Calculated properties

According to r2SCAN with HSE06 band edges + a polaron self-interaction correction, a platinum dopant on a carbon site in Si$_{2}$CN$_{4}$ (silicon carbodiimide nitride) (Aea2) (μ_Pt − μ_Pt(elemental) = 0 eV, μ_C − μ_C(elemental) = 0 eV) (remark: the host itself is unstable; the chemical potentials are unsure; not converged with the cell's size; not checked against measurements) has a formation energy E$_{f}$ of the defect with charge +1 for a Fermi level at the top of the valence band of 4.00 eV.
According to r2SCAN+rVV10, the band of the antisymmetric C-H stretch of CH3 bonded to N (the lower in wavenumber of 2 such; 7 modes per cell) at the reacting site before the step O-Mo(NMe2)3* → O-MoH(NMe2)2* + MeN=CH2 (earlier: Mo(NMe2)4 binds at O-H and loses NMe2 as HNMe2) on hydroxylated (101) face of α-cristobalite SiO$_{2}$ with 4.9 OH nm⁻² present as single silanols (1.6 nm² per periodic cell) (remark: such values missed their lab check in r2SCAN+rVV10) has an intensity-weighted mean harmonic frequency of 3018 1/cm, an anharmonic wavenumber estimated from a Morse potential of 2862 1/cm and a harmonic frequency of the deuterated isotopologue (D replacing H) of 2236 1/cm.
At the rev-vdW-DF2 level, AlH3(N(CH3)3) adsorbed on Al/Ni-terminated NiAl(110) precovered with 3.0 Me-amd per nm² (1.64 nm² cell, Me-amd: N,N'-dimethylacetamidinate) (remark: this method missed its lab check on clean surfaces; the clean surface's cell may differ in width; it binds differently on the clean surface) shows an adsorption energy penalty vs. the clean surface (positive = weaker binding) of 1.53 eV.
According to DFT-HSE06, C on Si's site in β-Si3N4 (P63/m) (net spin 1 μB at charge -1 and 0 μB at charge -2) (remark: one charge is never the lowest (negative U); such values missed their lab check) has a Franck–Condon shift d$_{FC}$ in charge state -1, from the geometry of charge state -2 of 1.96 eV, a Huang–Rhys S of the final charge state -1 after a vertical transition at the geometry of charge state -2 of 35, an effective phonon frequency ħΩ for charge state -1 in the -1/-2 configuration coordinate diagram of 52 meV, a Franck–Condon shift d$_{FC}$ in charge state -2, from the geometry of charge state -1 of 1.60 eV, a Huang–Rhys S of the final charge state -2 after a vertical transition at the geometry of charge state -1 of 20 and an effective phonon frequency ħΩ for charge state -2 in the -1/-2 configuration coordinate diagram of 77 meV.
According to DFT-r2SCAN, a vacancy on the Si site near the SiO$_{2}$-on-4H-SiC(1-100) interface (site coordinated to 4 C in the 4H-SiC layer, at a distance of 2.8 Å from interface 1) (remark: one site in one model; the defect moves or rebonds away from this site; the same calculation in HSE06 missed its lab check) has a (+2/+1) charge transition level above the VBM of 4H-SiC of 0.78 eV and a (+1/-1) charge transition level above the VBM of 4H-SiC of 1.37 eV.
According to DFT-HSE06, a defect pair of a titanium dopant on an aluminum site and a beryllium dopant on an aluminum site in wurtzite aluminum nitride (P6$_{3}$mc) (charge -1, spin 1/2, about Cs symmetry, nucleus: Ti with 5 N at 1.91 to 2.74 Å, part of the defect and with the most spin) (remark: transition-metal guests' couplings missed their lab check; much of the isotropic part may be the PAW potential's error; the orbital term is left out, and may be large) has a principal titanium-47 hyperfine parameter closest to zero of 24.0 MHz, an intermediate-magnitude principal value of the ⁴⁷Ti hyperfine tensor of 25.0 MHz, a largest-magnitude principal value of the ⁴⁷Ti hyperfine tensor of 72.5 MHz and a core-polarization (CP) term of the ⁴⁷Ti contact hyperfine interaction of 55.1 MHz.
According to RPBE on r2SCAN geometries, the tin interstitial in Nb$_{2}$N (diniobium nitride) (P-31m) (remark: not checked against measurements; a lower, disordered structure isn't counted; it pushes an atom of N off its site) has a solution energy of Sn relative to bulk Sn of 8.21 eV.
According to RPBE, an ordered alloy with nickel at a site fraction x = 1/16 on the molybdenum sublattice of Mo (molybdenum) (Im-3m) (neutral Mo$_{15}$Ni supercell, space group Pm-3m) has a lattice constant a$_{avg}$ expressed for the parent unit cell of 3.160 Å.
According to DFT-HSE06, Ca on Ga's site in β-Ga2O3 (C2/m) (charge +1, spin 1, on the Ga site with 6 O at a mean 2.00 Å, about C1 symmetry, nucleus: O with 2 Ga at 1.88 Å and 1 Ca at 2.24 Å, 3.45 Å from the atom with the most spin) has an isotropic hyperfine parameter a for ¹⁷O of -40.2 MHz, a uniaxial hyperfine constant b of the oxygen-17 nucleus (A∥ = a + 2b) of -45.3 MHz, an eQV_zz/h at the ¹⁷O nucleus of -7.66 MHz, a η$_{EFG}$ of 0.77, a net unpaired spin inside the atomic Voronoi polyhedron of 0.569 electrons and a s-orbital spin population in the atom's PAW sphere of 0.014 electrons.
According to LAK on r2SCAN geometries, a Zn atom (bonded to 4 O at 1.90 to 2.03 Å) (the higher in coupling of 2 such) in a-InGaZnO (In:Ga:Zn = 1:1:2) (quenched structure 8, no defects) (remark: such values missed their lab check; a learned potential made the glass) has an electric quadrupole interaction constant C_Q(⁶⁷Zn) of -17.7 MHz.
According to binary-encounter-Bethe (BEB) theory on Hartree-Fock orbitals with an ωB97M-V threshold, gaseous Fe(NO)2 (name: dinitrosyliron) (remark: not checked against measurements; its ionization threshold is unsure; spin-contaminated) has a Maxwell-averaged electron ionisation rate coefficient ⟨σv⟩ at T$_{e}$ = 2 eV of 2.6e-16 m³/s, a Maxwell-averaged electron ionisation rate coefficient ⟨σv⟩ at T$_{e}$ = 3 eV of 1.7e-15 m³/s, a Maxwell-averaged electron ionisation rate coefficient ⟨σv⟩ at T$_{e}$ = 5 eV of 9.8e-15 m³/s and a Maxwell-averaged electron ionisation rate coefficient ⟨σv⟩ at T$_{e}$ = 10 eV of 5.1e-14 m³/s.
At the DFT-r2SCAN level, Mg_Nb in a-NbN (sample mean, one value per site) (remark: a learned potential made the glass) shows a Q$_{B}$(Mg) of 1.70 e, a Bader volume of Mg of 4.8 Å3, a Mg magnetic moment of 0 μB and a distance from Mg to its nearest neighbor of 2.12 Å.
At the DFT-r2SCAN level, a defect pair of a boron dopant on a magnesium site and a boron dopant on a magnesium site in rock salt magnesium oxide (charge +2, Ci symmetry, local vibrational mode: the 8th highest of 8, shared by the defect's B and B) shows a fraction of the mode's kinetic energy on the other of the two defect B atoms of 0.30, a fraction of the mode's kinetic energy on one of the two B atoms of the defect of 0.28, a mode kinetic energy fraction on O at 1.42 Å from the defect B atom (higher value of 2 such neighbors) of 0.05, a mode kinetic energy fraction on O at 1.38 Å from the defect B atom (higher value of 2 such neighbors) of 0.05, a KE(O)/KE(mode) for O at 1.42 Å from defect B (lower ratio of 2 such atoms) of 0.04 and a mode kinetic energy fraction on O at 1.41 Å from the defect B atom (higher value of 2 such neighbors) of 0.04.
At the PBE0-D3(BJ) on r2SCAN+rVV10 geometries level, the reaction Si-O + CH3OH → Si-OCH3 + H-O of one molecule with one Si-O bond in amorphous Si$_{36}$O$_{75}$H$_{6}$ cell representing SiO$_{2}$ with one OH per six silicon atoms (one scissile bond of 1.63 Å selected for a low-lying transition state, with 4 O around the target Si and 2 Si around the leaving O, whose other bond is at 136° to it) (remark: barely checked against measurements; the glass is a bond-switching model; other bonds change too; probably about 0.2 eV too low, to judge by coupled cluster on molecules) shows a barrier height from the molecule's lowest-energy configuration adjacent to the bond of 0.63 eV.
According to optB88-vdW//rev-vdW-DF2, N$_{2}$O/Ru(0001) precovered with tmm at a density of 2.9 nm⁻² (1.02 nm² cell, tmm: trimethylenemethane) (remark: the same calculation in rev-vdW-DF2 missed its lab check on clean surfaces; an adsorbed state may be short-lived) has an adsorption energy penalty vs. the clean surface (positive = weaker binding) of 0.17 eV.
At the DFT-PBEsol level, the band of the O-H stretch of OH bonded to Hf (one mode per cell) at the reacting site after the step O-H* + O-Hf(OH)3* → (O)2Hf(OH)2* + H2O (earlier: HfCl4 binds at O-H and loses Cl as HCl, then H2O replaces the grafted group's Cl with OH, releasing HCl (three times)) on hydroxylated (-111) surface of monoclinic HfO$_{2}$ with 2.3 terminal OH/nm² and 2.3 bridging OH/nm² (1.3 nm² per periodic cell) (remark: the product may have lower forms) shows a mean bond length ⟨r⟩ of the stretching bonds of 0.965 Å.
According to binary-encounter-Bethe (BEB) theory on G0W0 levels//ωB97X-D3(BJ), gaseous ZrCl2(NH2) (name: amidodichlorozirconium) (remark: not checked against measurements) has a peak total electron-impact ionisation cross-section of 14.7 Å² and an electron energy at the ionization cross section maximum of 68 eV.
At the DFT-r2SCAN level, an O atom (bonded to 2 Ga and 1 Zn; to 3 Ga without the defect; 2.80 Å from the defect) at an O vacancy (charge 0; the missing O was bonded to 1 In, 1 Ga and 1 Zn; nearest metals In at 1.8 Å, Ga at 2.0 Å, Zn at 2.2 Å, In at 3.3 Å and In at 3.5 Å) in amorphous In-Ga-Zn oxide (In:Ga:Zn = 2:3:1) (remark: not checked against measurements; a learned potential made the glass; includes a lasting rearrangement of the glass; with the core hole its sign may differ) shows an O 1s XPS binding energy shift (initial-state approximation) referenced to the mean of all O sites in the defect-free film of 0.28 eV and an initial-state O 1s core-level binding energy shift relative to the same atom in the defect-free structure of -0.39 eV.
At the LAK on r2SCAN geometries level, cubic SiC (3C, F-43m) doped with 7.6×10²⁰ cm⁻³ Be (1.56% of the Si sites) (periodic impurity array (q = 0), undoped r2SCAN latt. params., site sym. 3m, w/o SOC) (remark: not checked against measurements; another form is close in energy, and other methods may prefer it) shows a Fermi energy measured down from the top of the valence band in the dopant-free host with as many holes and a uniform neutralizing background of 0.099 eV.
According to PBEsol ΔSCF on r2SCAN+rVV10 geometries, a Br atom (bonded to Si and Co of the surface; one of 2 alike) of reacted SiBr4 (split into Br2Si (on Co and Si) and 2 × Br (on Co and Si)) on clean CoSi$_{2}$(111) with the surface stacking sequence Si/Co/Si (adsorbed at an areal density of 0.91/nm²) (remark: not checked against measurements; other products may be lower) has a Br 3d5/2 BE shift (after adding the work function of the surface without adsorbates, reference: Br attached to Si in SiBr$_{4}$ vapor) of -2.31 eV.
According to LAK on r2SCAN geometries, an H atom (of a hydroxyl; nearest O at 0.983 and 1.71 Å; its O has Ga at 1.86 Å (which has 5 O), Zn at 1.94 Å (4 O)) at interstitial H (charge -1; as a hydroxyl; nearest metals Zn at 2.4 Å, Ga at 2.5 Å, Ga at 2.6 Å, Zn at 2.7 Å and Ga at 3.0 Å) in amorphous Ga-Zn mixed oxide with a molar Ga-to-Zn ratio of 1:1 (remark: such values missed their lab check, which had only other elements; a learned potential made the glass; metals trap two of the electrons; includes a lasting rearrangement of the glass) has a nuclear quadrupole coupling constant C_Q of ²H of 0.230 MHz and a quadrupolar asymmetry of 0.06.
At the HSE06 ΔSCF on r2SCAN+rVV10 geometries level, a C atom (in C4H12NSi; bonded to 3 H and C; one of 2 alike) of the adsorbed product of the step O-H* + SiH2(NEt2)2 → O-SiH2(NEt2)* + HNEt2 on chlorinated α-Al2O3(0001), with 5.1 terminal Cl and 5.1 bridging OH per nm² (coverage 0.73 per nm²) (remark: not checked against measurements; the product may have lower forms) shows a ΔE$_{B}$(C 1s) versus C bonded to 3 H and C in H2Si(NEt2)2 vapour of 0.41 eV.
According to DFT-r2SCAN, an In atom (bonded to 6 O; 3.52 Å from the defect) at an O vacancy (charge 0; the missing O was bonded to 2 In and 1 Zn; nearest metals Zn at 1.2 Å, In at 1.9 Å, In at 2.1 Å, Zn at 3.2 Å and Zn at 3.4 Å) in amorphous In-Zn mixed oxide with a molar In-to-Zn ratio of 1:3 (remark: such values missed their lab check, which had only other elements; a learned potential made the glass; the sign means little, as η is near 1) has a C_Q(¹¹⁵In) of 77 MHz and a quadrupolar asymmetry of 0.92.
At the r2SCAN ΔSCF on r2SCAN+rVV10 geometries level, a C atom (in C3H10NSi; bonded to 3 H and Si; one of 3 alike) of the adsorbed product of the step SiMe3(NHSiMe3) → SiMe3* + NHSiMe3* on bare TiN(100) surface (adsorbed at an areal density of 0.86/nm²) (remark: its lab check passed, but had no case like this; the program warned about the relaxation's electronic state; the product may have lower forms; the hole is probably overscreened in this small cell; a charge-transfer final state, so the main line may lie higher) shows a C 1s BE (vs. E$_{F}$, one-point calibration to experiment) of 285.57 eV.